Formula & System & Theory & Remark & Result \\
\hline
H-free amorphous silicon oxycarbide with 9 at.% C (Si42C10O64 model) & reaction Si-C + H2S → Si-SH + H-C of one molecule with one Si-C bond, scissile bond 2.05 Å, one site picked for a low-lying TS, Si reaction center bound to 2 O and 2 C, departing C bound to 4 Si at 100°, 101° and 113° from the scissile bond & r2SCAN on r2SCAN+rVV10 geometries & the same calculation in r2SCAN+rVV10 missed its lab check on reaction energies; the glass is a bond-switching model & reaction energy ΔE referenced to the isolated molecule and the bare glass, negative if favorable 0.47 eV \\
reaction Hf(CH3O)(MeCp)2(NH3)* → Hf(CH3OH)(MeCp)2(NH2)* on Hf/N-terminated HfN(100) & - & rev-vdW-DF2 & this method puts whole depositions too far uphill & reaction energy relative to isolated adsorbed species, without coadsorbate interactions 0.46 eV \\
Langmuir–Hinshelwood step H2* + O* → OH* + H* on Si-terminated Mo5Si3(110) & - & RPBE//rev-vdW-DF2 & not checked against measurements & reaction energy relative to isolated adsorbed species, without coadsorbate interactions -0.28 eV \\
the reaction TaCp2N* → TaCp2* + N* on N-terminated ε-TaN(10-11) & - & rev-vdW-DF2 & this method puts whole depositions too far uphill; an adsorbate's ring lies on the surface, and has nearly left its metal & reaction energy relative to isolated adsorbed species, without coadsorbate interactions 0.05 eV \\
splitting of chemisorbed CH2C into adsorbed CHC and a hydrogen adatom on Al-terminated Ni2Al3(10-11) & - & rev-vdW-DF2 & not checked against measurements & reaction energy relative to isolated adsorbed species, without coadsorbate interactions 0.59 eV \\
SiHCl3(ads) → SiHCl2(ads) + Cl(ads) on MoSi2(112) (tetragonal, Si termination, Mo precoverage 19.4 nm⁻²) & surface cell area 1.24 nm² & optB88-vdW//rev-vdW-DF2 & not checked against measurements; an adsorbed state may be short-lived; it may split as it lands; the surface itself rearranges; the layer rearranges into a lower form than its reference; a pose with a barely broken bond is lower & reaction energy relative to isolated adsorbed species, without coadsorbate interactions -3.24 eV \\
Al(CH3)3Cl(ads) → Al(CH3)3(ads) + Cl(ads) on the Rh(100) surface & - & optB88-vdW//rev-vdW-DF2 & this method puts whole depositions too far uphill & reaction energy relative to isolated adsorbed species, without coadsorbate interactions -1.20 eV \\
the reaction SiH4* + I* → SiH3* + HI* on Sc/Si-terminated ScSi(010) (axes c < a < b) & - & r2SCAN+rVV10//rev-vdW-DF2 & not checked against measurements & reaction energy relative to isolated adsorbed species, without coadsorbate interactions 2.37 eV \\